First-principles data

Within PBE0-D3(BJ)/SMD//B3LYP-D4, the aqueous cleavage of the Si-Si bond of Si(OH)-Si at a corner of a ten-atom cage cut from silicon and capped with H, as on a (111) face (a cluster model of silicon) by HF (3 further explicit waters, etchant at 1 mol/L, associative path) (remark: this method missed its lab check; rough, as its top isn't a saddle) is found to have a Gibbs free energy barrier at 25 °C (largest rise from the reactants or any preceding minimum) of 92.7 kJ/mol and a log10 of the per-bond transition state theory rate in s⁻¹ at 25 °C in 1 M etchant of -3.5. Within PBEsol, a 3-atom Sb cluster on bare β-Mo2N(001) (lowest form found, unreacted with the surface) (remark: the same calculation in r2SCAN+rVV10 missed its lab check) is found to have a −E_form per atom of the adsorbed cluster, relative to isolated adatoms (positive = stable) of -0.61 eV, an E_(N−1) + E_1 − E_N (adsorbed clusters and isolated adatom) of -0.12 eV and a binding energy per atom relative to free atoms (positive = bound) of 4.31 eV.